{"compound": "methyl-terminated amorphous SiO2 with residual OH (2.8 Si-CH3 and 1.4 OH per nm²), a model of SiOCH", "system": "reaction O-H* + Ru(EtCp)2 → O-Ru(EtCp)* + EtCpH (Ru(EtCp)2 = bis(ethylcyclopentadienyl)ruthenium) at a full inhibitor layer of (dimethylamino)trimethylsilane (bound by SiMe3(NMe2) + H* → SiC3H9* + C2H7N; 0.7 per nm²), in-plane cell area 1.45 nm², pressure of the gas 10 Pa", "method": "transition-state theory on HSE06-D3(BJ)//r²SCAN+rVV10", "remark": "not checked against measurements; one patch of a glass that a learned potential made; the slab may have a lower form; with estimated vibrations", "log10 of the net rate per site in s⁻¹, ignoring competing reactions (150 °C)": -24.8, "log10 of the net rate per site in s⁻¹, ignoring competing reactions (250 °C)": -19.5, "log10 of the net rate per site in s⁻¹, ignoring competing reactions (350 °C)": -16.2}
{"compound": "a-Al2O3 with a surface OH coverage of 7.2 per nm²", "system": "reaction Mo(MeCp)(CO)2(NO) → Mo(MeCp)(CO)(NO)* + CO (Mo(MeCp)(CO)2(NO) = dicarbonyl(methylcyclopentadienyl)(nitrosyl)molybdenum) at a full inhibitor layer of bis(dimethylamino)dimethylsilane (bound by SiMe2(NMe2)2 + H* → SiC4H12N* + C2H7N; 1.8 per nm²), in-plane cell area 1.11 nm², pressure of the gas 10 Pa", "method": "transition-state theory on optB88-vdW//r²SCAN+rVV10", "remark": "not checked against measurements; an unconfirmed saddle; one patch of a glass that a learned potential made; the slab has a lower form; with estimated vibrations", "log10 of the net rate per site in s⁻¹, ignoring competing reactions (150 °C)": -18.0, "log10 of the net rate per site in s⁻¹, ignoring competing reactions (250 °C)": -15.0, "log10 of the net rate per site in s⁻¹, ignoring competing reactions (350 °C)": -13.0}
{"compound": "a-Si3N4 surface bearing 4.3 NH2 groups and 4.3 NH groups per nm²", "system": "reaction OctSH → C8H17S* + H* (by S-H scission, opening one of the surface's Si-N bonds; OctSH = 1-octanethiol), in-plane cell area 2.33 nm², pressure of the gas 10 Pa", "method": "transition-state theory on ωB97M-V//r²SCAN+rVV10", "remark": "r2SCAN+rVV10 missed its lab check on sticking probabilities; its edge-sharing tetrahedra may be unusually reactive; one patch of a glass that a learned potential made; the product can fall back, so it assumes a further step that takes 1 s; the slab has a lower form; with estimated vibrations", "log10 of the net rate per site in s⁻¹, ignoring competing reactions (150 °C)": -9.7, "log10 of the net rate per site in s⁻¹, ignoring competing reactions (250 °C)": -11.0, "log10 of the net rate per site in s⁻¹, ignoring competing reactions (350 °C)": -11.9, "log10 of the net rate per site in s⁻¹, ignoring competing reactions (450 °C)": -12.5}
{"compound": "W(110) (clean surface)", "system": "reaction HexSH → C6H13S* + H* (by C-H scission; HexSH = hexanethiol), in-plane cell area 1.13 nm², pressure of the gas 10 Pa", "method": "transition-state theory on optB88-vdW//r²SCAN+rVV10", "remark": "r2SCAN+rVV10 missed its lab check on sticking probabilities; with estimated vibrations", "log10 of the net rate per site in s⁻¹, ignoring competing reactions (150 °C)": 4.0, "log10 of the net rate per site in s⁻¹, ignoring competing reactions (250 °C)": 4.3, "log10 of the net rate per site in s⁻¹, ignoring competing reactions (350 °C)": 4.3, "log10 of the net rate per site in s⁻¹, ignoring competing reactions (450 °C)": 4.3}